Simulation summary

Ag1 Ca1 I1 Se1 in R-3m, no. 166 / DFT (LDA) (remark: without LO-TO splitting) / top optical phonon 244 cm-1
Ga1 K1 S4 Sn1 in I-4, no. 82, (001)-plane biaxial strain: +1.5% / PET-MAD-S 1.6 (machine-learned potential) / volume 28.7 Å³/atom
cubic titanium monocarbide, under uniaxial strain of +1% in the [110] direction / MS-B86bl / theoretical band gap 0.00 eV
Au1 Cd1 Ga1 Y1 in F-43m, no. 216 / WC / lowest optical phonon at the zone centre (negative if imaginary) 106.7 cm⁻¹
Co8 Pd1 in I4/mmm, no. 139 / hybrid DFT (HSE06) (remark: doubtful: it relaxed to a cell whose proportions differ from the given one's by over 8%) / density of states within about 0.2 eV of the Fermi level 0.220 states/eV per atom / spin polarisation near the Fermi level -22.35 % / largest spin moment on one atom 2.208 μB
Au1 Ga2 La3 in P4/mmm, no. 123, (001)-plane biaxial strain: -1.5% / hybrid DFT (HSE06) / density of states within about 0.2 eV of the Fermi level 0.689 states/eV per atom / energy relative to the unstrained cell 1.379 meV/atom / mean in-plane stress, positive in tension -0.382 GPa
CrMn2Ni in Fm-3m / PET-OMat-S (machine-learned potential) / lowest optical phonon at the zone centre (negative if imaginary) 201.8 cm⁻¹
Al1 Ge1 Ti4 in I422, no. 97 / DFT-PBEsol (remark: without LO-TO splitting) / top optical phonon 424 cm-1
I6 Po1 Rb2 in I4/m, no. 87 / DFT (r2SCAN) / lowest optical phonon at the zone centre (negative if imaginary) 14.29 cm⁻¹
Li1 Pb1 Pt1 Y1 in F-43m, no. 216 / vdW-DF-cx / volume 19.5 Å³/atom
In1 Mg2 Y3 in P-3m1, no. 164 / DFT-PBEsol / bulk modulus 52 GPa
Pt3 Ru1 in Pmmm, no. 47 / DFT (LDA) / volume 14.3 Å³/atom